| Formula | System | Theory | Remark | ΔE_pass vs. orthorhombic S8 (exothermic < 0), E_F at midgap of a-InGa3Zn2O8 [eV] | Energy of the passivation reaction with H2S that releases H2 (negative = exothermic), E_F at midgap of amorphous InGa3Zn2O8 [eV] |
|---|---|---|---|---|---|
| V_O with added S near the a-HfO2/a-InGa3Zn2O8 interface | a-InGa3Zn2O8 side of interface 1, d = 0.7 Å | HSE06 | one site in one model; a nearby site is lower; a lower state of another sort isn't counted; a lower structure may be missing; includes a wider rearrangement of the stack; an unsure charge correction; not checked against measurements | -4.61 | -4.19 |